gaseous RhCp(PMe3), name: (cyclopentadienyl)(trimethylphosphine)rhodium; ωB97M-V without VV10//ωB97X-D3(BJ) (remark: a ground state's spin is unsure); permanent dipole moment: 3.21 D
an isolated pair of neutral Cr and La atoms, lowest electronic state found, positive if the La end is positive; scalar-relativistic r²SCAN; dipole moment with the atoms 2.2 Å apart: 3.04 D
gaseous Ir(CNMe), name: (methyl isocyanide)iridium; ωB97M-V without VV10//ωB97X-D3(BJ); permanent dipole moment: 2.23 D
isolated system of one neutral chromium atom and one neutral zirconium atom, lowest electronic state found, positive if the Zr end is positive; scalar-relativistic r²SCAN; dipole moment with the atoms 0.25 Å apart: 3.96 D; dipole moment with the atoms 0.3 Å apart: 3.75 D; dipole moment with the atoms 0.35 Å apart: 2.31 D; dipole moment with the atoms 0.4 Å apart: 1.64 D; dipole moment with the atoms 0.45 Å apart: -0.11 D; dipole moment with the atoms 0.5 Å apart: -2.40 D
isolated system of one neutral argon atom and one neutral tellurium atom, lowest electronic state found, positive if the Te end is positive; scalar-relativistic r²SCAN; dipole moment with the atoms 1.2 Å apart: -4.47 D; dipole moment with the atoms 1.3 Å apart: -4.49 D; dipole moment with the atoms 1.4 Å apart: -4.40 D; dipole moment with the atoms 1.5 Å apart: -4.25 D; dipole moment with the atoms 1.6 Å apart: -4.09 D; dipole moment with the atoms 1.8 Å apart: -3.74 D
isolated system of one neutral strontium atom and one neutral iodine atom, lowest electronic state found, positive if the I end is positive; scalar-relativistic r²SCAN; dipole moment with the atoms 1.4 Å apart: -0.62 D; dipole moment with the atoms 1.5 Å apart: 0.37 D; dipole moment with the atoms 1.6 Å apart: -0.81 D; dipole moment with the atoms 1.8 Å apart: -2.83 D; dipole moment with the atoms 2 Å apart: -3.19 D; dipole moment with the atoms 2.2 Å apart: -3.04 D
gaseous AsMe2(SMe), name: (methanethiolato)dimethylarsine; ωB97M-V without VV10//ωB97X-D3(BJ); permanent dipole moment: 1.02 D
gaseous CF2ICF2I, name: tetrafluoro-1,2-diiodoethane; ωB97M-V without VV10//ωB97X-D3(BJ); permanent dipole moment: 0.00 D
isolated system of one neutral bromine atom and one neutral rhenium atom, lowest electronic state found, positive if the Re end is positive; scalar-relativistic r²SCAN; dipole moment with the atoms 1.4 Å apart: -0.66 D; dipole moment with the atoms 1.5 Å apart: -0.19 D; dipole moment with the atoms 1.6 Å apart: 0.41 D; dipole moment with the atoms 1.8 Å apart: 0.65 D; dipole moment with the atoms 2 Å apart: 1.04 D; dipole moment with the atoms 2.2 Å apart: 1.59 D
isolated system of one neutral silicon atom and one neutral thallium atom, lowest electronic state found, positive if the Tl end is positive; scalar-relativistic r²SCAN; dipole moment with the atoms 2 Å apart: 0.82 D; dipole moment with the atoms 2.2 Å apart: 1.17 D; dipole moment with the atoms 2.4 Å apart: 1.63 D
gaseous HfCl(OMe)2, name: chlorodimethoxohafnium; ωB97M-V without VV10//ωB97X-D3(BJ); permanent dipole moment: 3.37 D
gaseous NbBr2, name: niobium dibromide; ωB97M-V without VV10//ωB97X-D3(BJ); permanent dipole moment: 0.61 D